Computed values

Task: estimate the DFT-LDA result for a La_Ba center in BiBa4Se2 [No. 141] (1 of 16 replaced) (remark: doubtful: it includes the strain energy of another functional's geometry).
Answer: energy of substitution 0.69 eV

Task: estimate the GGA-PBEsol result for a Cl_S center (site 2 of 7) in Sn3TiS7Te [No. 156] (1 of 21 replaced) (remark: doubtful: it includes the strain energy of another functional's geometry).
Answer: energy of substitution -0.40 eV

Task: estimate the r2SCAN+D3(BJ)-ATM result for an Au_Hf center (6-fold site) in Hf3Ge2 [No. 127] (1 of 18 replaced).
Answer: energy of substitution 2.69 eV

Task: estimate the HSE result for an Ir_Nb center in Cr3Si-type triniobium aluminide (1 of 24 replaced).
Answer: energy of substitution -1.96 eV

Q: What does PBEsol+D3 give for a Ga_Si center in CdAg2SiS4 [No. 31] (1 of 4 replaced) (remark: doubtful: it includes the strain energy of another functional's geometry)?
A: The energy of substitution is 0.77 eV.

Task: estimate the r²SCAN result for an As_Sn center in velikite (SnHgCu2S4) (1 of 4 replaced).
Answer: energy of substitution 1.70 eV

Task: estimate the r2SCAN+rVV10 result for a Fe_Pt center in 1T-platinum ditelluride (1 of 9 replaced).
Answer: energy of substitution 1.18 eV

Task: estimate the mBEEF result for V substituting for Co in Co3Si [P63/mmc] (1 in 18) (remark: doubtful: it includes the strain energy of another functional's geometry).
Answer: energy of substitution -0.58 eV

Task: estimate the r²SCAN result for a Se_As center in AlIn4P3As2 [No. 8] (1 of 6 replaced).
Answer: energy of substitution 0.45 eV

Q: What does r2SCAN+SOC give for a Ta_Zr center in InIr2Zr [No. 123] (1 of 8 replaced) (remark: doubtful: it includes the strain energy of another functional's geometry)?
A: The energy of substitution is 1.39 eV.

Task: estimate the r²SCAN result for Hf substituting for Zn in ZnSnSb2 [I-42d] (1 in 8).
Answer: energy of substitution 1.50 eV

Task: estimate the GGA-PBEsol result for Pb substituting for Ge in SrCo2GeP [I4mm] (1 in 5).
Answer: energy of substitution 1.46 eV

Q: What does DFT-LDA give for a Pb_Tl center in a sheet of TlCaI3 (1 of 6 replaced) (remark: doubtful: it includes the strain energy of another functional's geometry)?
A: The energy of substitution is 1.51 eV.

Q: What does HSE give for Pb substituting for Bi (site 1 of 2) in rhombohedral BaBiO3 [R-3] (1 in 6) (remark: doubtful: it includes the strain energy of another functional's geometry)?
A: The energy of substitution is 0.77 eV.

Task: estimate the DFT-LDA result for a Hg_Al center in AlPS3Se [No. 1] (1 of 6 replaced) (remark: doubtful: it includes the strain energy of another functional's geometry).
Answer: energy of substitution 3.05 eV

Q: What does r²SCAN give for a Be_Si center in fluorite-type cobalt disilicide [No. 225] (1 of 32 replaced) (remark: doubtful)?
A: The energy of substitution is 1.19 eV.